First-principles data

amorphous In-Ga-Zn oxide (In:Ga:Zn = 10:1:1), O atom (bonded to 4 In at 2.12 to 2.29 Å), defect-free, quenched sample 2
functional: LAK on r2SCAN geometries
remark: such values missed their lab check; a learned potential made the glass
¹⁷O C_Q: -2.73 MHz

wurtzite gallium nitride (P6₃mc), Moᵢ center, each chemical potential set to the energy per atom of the pure element
functional: r2SCAN with HSE06 band edges
remark: a lower state may be missing; not checked against measurements
defect formation energy with EF halfway between the VBM and CBM: 7.31 eV
most stable charge state with the Fermi level at midgap: 2 e

excess Si atom in non-crystalline TiN, relaxation started from the biggest holes in the network, averaged over sites
functional: r2SCAN
remark: not checked against measurements; a learned potential made the glass; the glass settled further at some sites
formation energy in the Si-rich limit (bulk Si reference): 0.56 eV

non-crystalline InGaZnO₄ formed by cooling at 3 kelvin per picosecond, O atom (bonded to 2 In and 2 Zn; 2.46 Å from the defect) at an O vacancy holding two H (charge 0; as two H on metals; the missing O was bonded to 2 In and 1 Zn; nearest metals In at 2.0 Å, In at 2.1 Å, Zn at 2.2 Å, Ga at 2.9 Å and Zn at 3.3 Å)
functional: r2SCAN
remark: such values missed their lab check; a learned potential made the glass
¹⁷O C_Q: -4.08 MHz
electric field gradient asymmetry parameter: 0.73

gaseous Ge(SH)4⁺, doublet, cation of: tetrakis(sulfanyl)germane
functional: ωB97X-D3(BJ)
zero point energy (ZPE): 1.084 eV

(111) facet of In₂O₃ in the bixbyite structure, hydroxylated to 3.4 bridging OH per nm², surface In atom (bonded to 5 O; 1.5 Å below the adsorbate-free surface's top heavy atom) beside the adsorbed product of the step O-H* + Hf(NMe2)4 → O-Hf(NMe2)3* + HNMe2, adsorbate coverage of 0.56 per nm²
functional: HSE06 ΔSCF on r2SCAN+rVV10 geometries
remark: its lab check passed, but had no case like this; its calibration, in a metal, may not carry over; the product may have lower forms; less sure, as electrons probably drifted into a level that the hole pulls down
In 3d5/2 core ionization energy (relative to the vacuum level of the surface with no adsorbate, calibrated using one experimental peak): 448.81 eV

corundum (alumina), Hᵢ center, spin state with total moment 0 μB for defect charge +1 and 1 μB for defect charge 0
functional: r2SCAN
remark: one charge is never the lowest (negative U); other motions may carry the capture; one vibration describes it poorly; from an extrapolated curve; such barriers missed their lab check, and real ones can be far lower
nonradiative hole capture barrier in the Marcus approximation, charge state 0 before capture: 0.06 eV

non-crystalline Si₃N₄ with 4.3 surface NH₂ and 4.3 surface NH per square nanometer, reaction [C5H9O2]* + Mo(CO)6 → [C5H9O2]Mo(CO)5* + CO at a full inhibitor layer of pivalic acid (bound by tBuCOOH + NH2* → C5H9O2* + NH3; 3.4 per nm²), 1.16 nm² periodic slab, gas held at 10 Pa
functional: transition-state theory on rev-vdW-DF2//r2SCAN+rVV10
remark: not checked against measurements; from a constrained structure, not a true saddle; its edge-sharing tetrahedra may be unusually reactive; one patch of a glass that a learned potential made; the slab has a lower form; with estimated vibrations
log₁₀ of the net reaction rate per surface site (s⁻¹) at 150 °C, side reactions ignored: -20.0
log₁₀ of the net reaction rate per surface site (s⁻¹) at 250 °C, side reactions ignored: -16.3
log₁₀ of the net reaction rate per surface site (s⁻¹) at 350 °C, side reactions ignored: -13.7

(2×1)-reconstructed Ge(100) carrying one Cl on every dimer atom, etch step (*Ge)2(*GeCl)GeCl + Cl2(g) → (*Ge)2GeCl2 + *GeCl2 (Cl2 breaking the Ge-Ge dimer bond), 1.28 nm² surface cell
functional: RPBE//r2SCAN+rVV10
remark: r2SCAN+rVV10 missed its lab check on barriers; a lower path may exist; its electronic state is in doubt
intrinsic barrier from the adsorbed state: 1.60 eV
relative energy of the transition state, with the separated reactants as zero: 1.73 eV
Ea,rev: 1.88 eV
overall barrier (largest rise from any state to a later one): 1.73 eV

Zn₀.₆₇Mg₀.₃₃O:Sr (8.33 cat%), layered hexagonal structure with the layers fixed flat, cell and ions relaxed to zero stress, single Zn₂₈Mg₁₆Sr₄O₄₈ SQS cell
functional: HSE06 on r2SCAN+rVV10 geometries
remark: not checked against measurements
valence band top measured from that of the wurtzite phase, using anion alignment: 0.29 eV
LUMO level relative to the wurtzite phase's LUMO, aligned at the anions: 0.08 eV

monoclinic hafnium oxide (P2₁/c), F_O center, charge 0, spin 1/2, on the O site with 3 Hf at a mean 2.08 Å, about C1 symmetry, nucleus: Hf with 7 O at 2.07 to 2.25 Å, 3.2 Å from the atom with the most spin
functional: HSE06
remark: hardly checked against measurements for such a metal; the orbital term is left out, and may be large; the isotropic part lacks core polarization
Hf-177 isotropic HFCC: -18.4 MHz
¹⁷⁷Hf anisotropic hyperfine parameter b (A∥ = a + 2b): 5.67 MHz

(2×1) reconstruction of clean Si(001), band of the Si-Si stretch of Si bonded to two Cl and two Si (mixed with the symmetric Si-Cl stretch of Cl bonded to Si; the higher in wavenumber of 2 such; one mode per cell) at the reacting site after the step SiCl2(g) → SiCl2* (at the two atoms of one dimer (bare Si and bare Si)), cell area 2.4 nm²
functional: rev-vdW-DF2
remark: not checked against measurements; the product may have lower forms
IR intensity per cell from the dynamic dipole normal to the surface: 61 km/mol

wurtzite Al₀.₇₅Sc₀.₂₅N with hafnium substituted on 12.5% of cation sites and a compensating cation-vacancy concentration of 4.17% of cation sites, cell and ions relaxed to zero stress, single Al₂₈Sc₁₂Hf₆N₄₈ SQS cell
functional: r2SCAN+rVV10
mean Bader net atomic charge on aluminum: 2.50 e
mean Bader net atomic charge on hafnium: 2.36 e
mean Bader net atomic charge on scandium: 1.89 e
mean Bader net atomic charge on nitrogen: -2.22 e

reaction H₂O + SiF₂(OH)(SiH₃) → SiF₂(OH)₂ + SiH₄ in aqueous solution, 1 M undissociated species in pure water, implicit solvent only
functional: LC-ωPBE-D3(BJ)/SMD//B3LYP-D4
remark: checked against only a few measurements
free-energy change ΔG from reactants to products at 25 °C: -110.8 kJ/mol

P21/c monoclinic HfO₂ with 12.5% Gd and 6.25% Ti cation-site substitution and 3.12% compensating O-site vacancies, cell and ions relaxed to zero stress, single Hf₂₆Gd₄Ti₂O₆₂ SQS cell
functional: PBEsol
⟨ε^S⟩, static relative permittivity: 19.4
lowest principal static κ at fixed strain: 15.7
intermediate principal value of the clamped static dielectric tensor: 20.0
largest eigenvalue of the static dielectric tensor at fixed strain: 22.6

gaseous SiCpF3, name: (cyclopentadienyl)trifluorosilane
functional: B2GP-PLYP-D3(BJ)//ωB97X-D3(BJ)
remark: not checked against measurements
vertical ionization potential: 9.04 eV
adiabatic ionisation potential (AIP): 8.68 eV

bimolecular gas-phase insertion step SiF₂ + NbI₅ → Nb(SiF₂I)I₄
functional: ωB97X-D3(BJ)
distance in the product between the formerly bonded Nb and I atoms: 3.13 Å
Nb–I Mayer bond order in the product (broken bond): 0.46
r_Nb–Si (new bond, product geometry): 2.53 Å
BO_Mayer(Nb–Si) of the new bond in the product: 0.96
r_Si–I (new bond, product geometry): 2.45 Å
BO_Mayer(Si–I) of the new bond in the product: 0.96

amorphous phase of HfSiO₄, reaction Hf-O + NH3 → Hf-NH2 + H-O of one molecule with one Hf-O bond, at one 2.07 Å bond picked as typical, with the attacked Hf bonded to 6 O, and the leaving O to 1 Si and 2 Hf at angles of 100° and 141° to the bond, with the molecule beside it, before it reacts
functional: r2SCAN+rVV10
remark: a learned potential made the glass
Hf–O distance for the scissile bond (attacked to departing atom): 2.08 Å
Hf–N distance (attacked atom to the molecule's N): 2.30 Å
distance d(N–H) between the molecule's N and the H being transferred: 1.02 Å
separation between the departing oxygen and the hydrogen being transferred: 2.50 Å

reaction CH3C(CH2)CH2* → tmm* + H* on Mo/N-terminated β-Mo2N(001), tmm: trimethylenemethane
functional: harmonic transition-state theory on rev-vdW-DF2
remark: this method missed its lab check on barriers; the program warned about an electronic state
base-10 logarithm of the per-site reverse rate constant in s⁻¹ at 300 °C and unit coverages: 5.3

gas-phase reaction e + MoCl(CO)₄ → CO⁺ + MoCl(CO)₃ + 2e
functional: ωB97M-V//ωB97X-D3(BJ)
remark: not checked against measurements
reaction threshold energy from thermochemistry at 0 K: 15.17 eV

helium–magnesium neutral-atom pair in isolation, energies in the center-of-mass system, collision at zero impact parameter, lowest state found
functional: scalar-relativistic ωB97M-V
remark: not checked against measurements
distance of closest approach at 1000 eV: 0.1528 Å
distance of closest approach at 3000 eV: 0.0743 Å

monoclinic zirconia, Pt_Zr center, ground-state configuration in each charge state
functional: HSE06
remark: not checked against measurements
donor level (+1/0) above Ev: 0.87 eV
pressure dependence of the (+1/0) level above EV, d(ET − EV)/dP: -10 meV/GPa
pressure coefficient of the depth of the (+1/0) charge transition level below the conduction band edge: 6 meV/GPa

the reaction 13 Al(CH3CH(CH2)CH3)3(g) + 3 TiCl4(g) → Ti3Al(s) + 12 Al(CH3CH(CH2)CH3)2Cl(g) + 15/2 CH3CH(CH3)CH3(g) + 15/2 CH3C(CH2)CH3(g)
functional: rev-vdW-DF2
remark: this method missed its lab check, putting depositions too far uphill
ΔE_elec of reaction: -1.18 eV
thermodynamic driving force as ΔG of reaction at 200 °C, each gas at 1 bar: -10.19 eV
thermodynamic driving force as ΔG of reaction at 300 °C, each gas at 1 bar: -11.99 eV
thermodynamic driving force as ΔG of reaction at 400 °C, each gas at 1 bar: -13.76 eV

clean W(110), reaction Hf(NMe2)4 → C8H23HfN4* + H* (by C-H scission; Hf(NMe2)4 = tetrakis(dimethylamido)hafnium) at a full inhibitor layer of hexafluoroacetylacetone (enol) (bound by Hhfac → C5HO2F6* + ½ H2; 2.0 per nm²), less one molecule per cell,, 1.48 nm² supercell
functional: r2SCAN+rVV10
net Bader charge of the reacting W atom at the TS: 0.11 e
net Bader charge of the reacting C atom at the TS: 0.04 e
net Bader charge of the reacting H atom at the TS: -0.06 e